{"compound": "the gas-phase reaction FeBr2 → FeBr + Br", "method": "a collision-limit estimate on ωB97M-V//PBE0-D3(BJ)", "remark": "not checked against measurements; unsure, as CCSD(T) disagrees; a ground state's spin is unsure", "log10 of the upper-bound first-order rate constant (s⁻¹) in the high-pressure limit at 200 °C": -25.7, "log10 of the upper-bound first-order rate constant (s⁻¹) in the high-pressure limit at 300 °C": -18.4, "log10 of the upper-bound first-order rate constant (s⁻¹) in the high-pressure limit at 400 °C": -13.2}
{"compound": "gas-phase reaction InH2Br → InH2 + Br", "method": "a collision-limit estimate on ωB97M(2)//PBE0-D3(BJ)", "remark": "not checked against measurements", "log10 of the upper-bound first-order rate constant (s⁻¹) in the high-pressure limit at 200 °C": -23.8, "log10 of the upper-bound first-order rate constant (s⁻¹) in the high-pressure limit at 300 °C": -16.9, "log10 of the upper-bound first-order rate constant (s⁻¹) in the high-pressure limit at 400 °C": -12.0}
{"compound": "gas-phase reaction Mo(NtBu)2(Me-amd)2 → Mo(NtBu)2(Me-amd) + Me-amd", "system": "Me-amd: N,N'-dimethylacetamidinato", "method": "a collision-limit estimate on ωB97M(2)//PBE0-D3(BJ)", "remark": "not checked against measurements", "log10 of the upper-bound first-order rate constant (s⁻¹) in the high-pressure limit at 200 °C": -12.5, "log10 of the upper-bound first-order rate constant (s⁻¹) in the high-pressure limit at 300 °C": -6.6, "log10 of the upper-bound first-order rate constant (s⁻¹) in the high-pressure limit at 400 °C": -2.4}
{"compound": "the gas-phase reaction AsMe2(vinyl) → AsMe2 + vinyl", "method": "a collision-limit estimate on PBE0-D3(BJ)", "remark": "not checked against measurements", "log10 of the upper-bound first-order rate constant (s⁻¹) in the high-pressure limit at 200 °C": -13.9, "log10 of the upper-bound first-order rate constant (s⁻¹) in the high-pressure limit at 300 °C": -8.1, "log10 of the upper-bound first-order rate constant (s⁻¹) in the high-pressure limit at 400 °C": -4.1}
{"compound": "gas-phase reaction [Ge(OiPr)2]2 → 2 Ge(OiPr)2", "method": "a collision-limit estimate on PBE0-D3(BJ)", "remark": "not checked against measurements; at the collision or kT/h limit", "log10 of the upper-bound first-order rate constant (s⁻¹) in the high-pressure limit at 400 °C": 13.1}
{"compound": "gas-phase reaction YCp2Ph → YCp2 + Ph", "method": "a collision-limit estimate on r²SCAN-D4//PBE0-D3(BJ)", "remark": "not checked against measurements", "log10 of the upper-bound first-order rate constant (s⁻¹) in the high-pressure limit at 200 °C": -16.4, "log10 of the upper-bound first-order rate constant (s⁻¹) in the high-pressure limit at 300 °C": -10.2, "log10 of the upper-bound first-order rate constant (s⁻¹) in the high-pressure limit at 400 °C": -5.8}
{"compound": "gas-phase reaction ZrCp(NEt2)3 → ZrCp(NEt2)2 + NEt2", "method": "a collision-limit estimate on ωB97M-V//PBE0-D3(BJ)", "remark": "not checked against measurements", "log10 of the upper-bound first-order rate constant (s⁻¹) in the high-pressure limit at 200 °C": -16.0, "log10 of the upper-bound first-order rate constant (s⁻¹) in the high-pressure limit at 300 °C": -9.6, "log10 of the upper-bound first-order rate constant (s⁻¹) in the high-pressure limit at 400 °C": -5.0}
{"compound": "gas-phase reaction BCl3(OMe2) → BCl3 + Me2O", "method": "a collision-limit estimate on PBE0-D3(BJ)", "remark": "not checked against measurements; at the collision or kT/h limit", "log10 of the upper-bound first-order rate constant (s⁻¹) in the high-pressure limit at 200 °C": 13.0}